monoclinic BaSrZnTeO6 (Cm, monoclinic) was studied in BLYP (remark: doubtful: it includes the strain energy of another functional's geometry), where its E_f equals -1.87 eV per atom.

Within PET-OMat-S (machine-learned potential), tetragonal KVF2Cl2 (P4/mmm, tetragonal) is found to have a wavenumber of the lowest-lying optical phonon at the Brillouin zone centre (negative if imaginary) of 79.02 cm^-1.